First-principles data

Compound & Space group & Case & Method & Remark & Result \\
\hline
reaction AlH3(N(CH3)3)* → AlH2(N(CH3)3)* + H* on Al-terminated Al3Ta(110) precovered with 7.2 CH3 per nm² & - & lateral cell area: 1.4 nm² & optB88-vdW//rev-vdW-DF2 & the same calculation in rev-vdW-DF2 missed its lab check on clean surfaces' barriers; the layer has a lower arrangement that the search missed; only an estimate, as no saddle converged; the clean surface's value is doubtful & transition-state energy relative to that on the clean surface, both referenced to the gas phase 0.39 eV \\
Si(100)-(2×1), with one H on each dimer atom & - & band of the antisymmetric C-H stretch of CH3 bonded to C (the lower in wavenumber of 2 such; 4 modes per cell) at the reacting site after the step Si-H* + Ir(acac)3 → Si-Ir(acac)2* + Hacac, 1.2 nm² cell & rev-vdW-DF2 & not checked against measurements; the product may have lower forms & IR band intensity per simulation cell (electric field along the surface normal) 8.6 km/mol \\
GaN (gallium nitride) & P6$_3$mc & substitutional Cd on the Ga site at a pure-screw threading dislocation (b = c), Burgers vector b = [0001], ξ ∥ [0001], most stable core structure found, defect spacing of 10.4 Å along the dislocation line & r²SCAN & - & nearest-neighbor distance of Cd in bulk, q = -1 2.18 Å; q_Löwdin(Cd), bulk, defect charge -1 1.54 e \\
OH-terminated m-ZrO$_2$(-111) (4.5 bridging OH nm⁻²) & - & N atom (in C4H13N2Si; bonded to 2 C and Si) of the adsorbed product of the step O-H* + SiH(NMe2)3 → O-SiH(NMe2)2* + HNMe2, adsorbate coverage of 0.75 per nm² & PBEsol ΔSCF on r2SCAN+rVV10 geometries & its lab check passed, but had no case like this; the product may have lower forms & BE(N 1s) relative to E$_{vac}$ of the surface prior to adsorption (single-line experimental calibration) 403.69 eV \\
bare Si$_{0.5}$Ge$_{0.5}$(100) in the p(2×2) buckled-dimer reconstruction & - & Cl atom (bonded to Ge of the surface) of reacted ClF3 (split into Cl (on Ge) and 3 × F (on Si)), adsorbate coverage of 0.82 per nm² & r2SCAN+rVV10 & one random arrangement of the alloy; other products may be lower & Cl–Ge bond length to the surface 2.17 Å; vertical distance above the highest heavy atom of the adsorbate-free surface 1.6 Å \\
ZnTe (F-43m) at 6.25% Cu occupancy of the Zn site (1.1×10²¹ Cu atoms per cm³) & - & neutral dopant repeated periodically, cell clamped at the dopant-free r2SCAN+rVV10 lattice, SO coupling ignored & TASK on r2SCAN geometries & not checked against measurements & mean energy of the Cu d level in the valence band (above the valence band edge) -0.57 eV; bottom of the Cu d level in the valence band (above the valence band edge) -0.87 eV; top of the Cu d level in the valence band (above the valence band edge) -0.25 eV; filling of the Cu d level in the valence band 99 %; share on Cu of the Cu d level in the valence band 36 % \\
one Rh atom on suspended single-layer 1T-ZrS$_2$ with a closest-spaced pair of V_S, one per face & - & at the energy maximum along the penetration reaction coordinate & r2SCAN+rVV10 & the spin state depends on the k-mesh & Hirshfeld spin moment of Rh 0.22 Bohr magnetons; spin moment of the whole cell (N↑ − N↓) 3 Bohr magnetons \\
the reaction TiCpCl3* → TiCpCl2* + Cl* on Si-terminated C54-TiSi2(111) precovered with 3.7 N(CH3)2 per nm² & - & 1.36 nm² cell & optB88-vdW//rev-vdW-DF2 & the same calculation in rev-vdW-DF2 missed its lab check on clean surfaces' barriers; the layer rearranges into a higher form than its reference, and a lower one may exist & activation barrier relative to the adsorbed reactant 1.26 eV; apparent activation energy relative to the gas-phase reactant 0.41 eV \\
hydroxylated anatase TiO2(001), with 4.7 terminal OH per nm² & - & F atom (bonded to Hf) of intact adsorbed HfF4, coverage 0.78 per nm² & HSE06 ΔSCF on r2SCAN+rVV10 geometries & not checked against measurements; the real surface's full reconstruction is left out & F 1s core-level shift (CLS) from the line of F bound to Hf in gas-phase HfF$_4$ -2.91 eV \\
reaction Ir(cod)(Cp)* + O* → Ir(cyclo[CCH$_2$CH$_2$CHCHCH$_2$CH$_2$CH])(Cp)* + OH* on Ir(100) & - & cod: 1,5-cyclooctadiene & r2SCAN+rVV10//rev-vdW-DF2 & the same calculation in rev-vdW-DF2 missed its lab check; a lower path, on which other bonds change too, may exist; a much lower path may exist & activation barrier from reactants adsorbed at infinite separation 2.07 eV \\
H elimination from AlH$_3$(N(CH$_3$)$_3$)* on Mo(110) precovered by 14.3 Al/nm², yielding AlH$_2$(N(CH$_3$)$_3$)* + H* & - & lateral cell area: 1.12 nm² & harmonic transition-state theory on RPBE//rev-vdW-DF2 & may be too fast, as any rise to the separated fragments isn't counted & log10(k$_1$/s⁻¹), forward step, T = 200 °C 10.6; log10(k$_1$/s⁻¹), forward step, T = 300 °C 11.1; log10(k$_1$/s⁻¹), forward step, T = 400 °C 11.5; reactive sticking coefficient at 300 °C (log10) -0.2 \\
amorphous Zr2Al2O7 & - & reaction Zr-O + HBr → Zr-Br + H-O of one molecule with one Zr-O bond, at one 2.17 Å bond picked for a low transition state and for a low product, with the attacked Zr bonded to 7 O, and the leaving O to 1 Al and 2 Zr at angles of 99° and 138° to the bond & PBE0-D3(BJ) on r2SCAN+rVV10 geometries & a learned potential made the glass; the molecule falls apart with no barrier; the attacked bond doesn't fully break & theoretical Γ-point band gap of the product supercell 5.67 eV \\
bare rutile SnO$_2$(110) & - & ordered monolayer of the phosphonic acid C11H23O3P (R-PO(OH)2 → RPO3H* + H*, R = undec-10-enyl, H* on a surface anion), 2-molecule cell, 3.11 molecules/nm² & rev-vdW-DF2 & sensitive to the slab's thickness; a proton has passed between the heads, so the equation gives their average form & gauche defect count of the molecular tails 0 per cell; average number of bonds formed with the substrate 1.5 per molecule; mean bond length between adsorbate O and surface Sn 2.10 Å \\
Ni (nickel) & - & $\mathrm{Vac_{Ni}}$-mediated $\mathrm{Ti_{Ni}}$ diffusion, path: the lowest for long-range travel & RPBE & - & activation energy for migration 1.04 eV \\
ZnTe (zinc telluride) & - & silicon incorporated on the tellurium sublattice & HSE06 & a charge may not be stable & highest stable charge state 1 e \\
amorphous HfO$_2$ with 6.7×10¹⁴ F atoms/cm² & - & ligand transfer F* + SiCl(CH3)3 → Cl* + SiF(CH3)3, which hands Cl to a top Hf atom (originally bonded to 5 F and 1 O), A = 1.19 nm² per surface cell & ωB97M-V//r2SCAN+rVV10 & r2SCAN+rVV10 missed its lab check on barriers; one patch of a glass that a learned potential made; the barrier may be largely the molecule's release from another site; the surface is metastable, as it has a lower form & E$_a$ from the adsorbed state 0.94 eV; energy of the TS referenced to the separated reactants 0.06 eV; activation energy of the reverse reaction, measured from the adsorbed products 0.97 eV \\
amorphous phase of TiSi$_2$O$_6$ & - & reaction Si-O + NH3 → Si-NH2 + H-O of one molecule with one Si-O bond, single typical site: bond length 1.63 Å, Si under attack with 4 O neighbors, departing O with 2 Si neighbors and a bond angle of 126° & rev-vdW-DF2 on r2SCAN+rVV10 geometries & not checked against measurements; a learned potential made the glass; other bonds change too; the search is unsure in glasses with a metal; counted from a lower form of the glass & energy of the unreacted molecule adjacent to the bond vs. the isolated molecule and guest-free glass -0.55 eV \\
amorphous InGaZnO_x (In/Ga/Zn molar ratio 3/1/1) & - & Zn atom (bonded to 3 O; 3.65 Å from the defect) at an O vacancy holding one H (charge -1; as H on metal; the missing O was bonded to 2 In and 2 Zn; nearest metals Zn at 1.8 Å, Zn at 1.9 Å, In at 2.1 Å, In at 2.6 Å and Zn at 3.7 Å) & r²SCAN & not checked against measurements; a learned potential made the glass; it may ionize in a larger cell; metals trap two of the electrons, and in HSE06 such forms are almost never as stable as charge +1; without the cell's charged background, about 0.2 eV higher per unit of positive charge; with the core hole its sign may differ & initial-state contribution to the Zn 1s binding energy shift from the average over Zn atoms in the defect-free film 0.62 eV; ΔE$_B$(Zn 1s, initial state) with respect to the same site in the defect-free cell -0.34 eV \\
SiH2Cl adsorbed on Si-terminated MnP-type RhSi(011) (axes b < a < c) precovered with 20.2 Rh per nm² & - & 1.58 nm² cell & RPBE//rev-vdW-DF2 & the same calculation in rev-vdW-DF2 missed its lab check on clean surfaces; a bond is so stretched that an adsorbate may be little more than its pieces; an adsorbed state may be short-lived & formation energy relative to SiH$_4$(g), HCl(g) and H$_2$(g) -2.83 eV \\
(110) MgF$_2$ surface & - & reaction Mg* + 2 F* + H2O(g) → Mg vacancy + MgF(OH)(g) + HF(g) at a top Mg atom (originally bonded to 5 F), A = 1.58 nm² per surface cell & r2SCAN+rVV10 & this method missed its lab check on which materials etch & total reaction energy per atom removed 6.87 eV \\
InAlP2 & P-4m2 & Mg on Al's site & DD-RSH-CAM & this method missed its lab check & highest stable charge state 0.00 e; lowest thermodynamically stable charge state -1 e \\
amorphous InGaZnO_x (In/Ga/Zn molar ratio 2/1/3) & - & O atom (bonded to 1 In and 3 Zn; 3.56 Å from the defect) at an O vacancy (charge 0; the missing O was bonded to 1 In, 1 Ga and 2 Zn; nearest metals Zn at 1.6 Å, Zn at 1.6 Å, In at 2.0 Å, Ga at 2.3 Å and Zn at 3.3 Å) & HSE06 on r2SCAN geometries & such values missed their lab check; a learned potential made the glass & NQCC C_Q for ¹⁷O -3.28 MHz \\
gaseous Mn(SiH3)(CO)5 & - & name: pentacarbonyl(silyl)manganese & binary-encounter-Bethe (BEB) theory on Hartree-Fock orbitals with an ωB97M-V threshold & not checked against measurements; its ionization threshold is unsure & maximum total electron ionization cross section σ$_{max}$ 19.5 Å²; electron ionization (EI) cross-section peak energy 93 eV \\
pre-reaction complex of the gas-phase insertion BCl$_3$ + GeH$_2$ → BCl$_2$GeH$_2$Cl & - & calculated as a singlet & ωB97X-D3(BJ) & - & ΔS with respect to the free reactants at 298 K and 1 bar -143.3 J/(mol K); B–H bond length (additional bond between the reactants) 1.31 Å; bond order (Mayer) of the additional B···H bonding interaction between the reactants 0.57; net charge of the first reactant fragment from Hirshfeld population analysis -0.17 e \\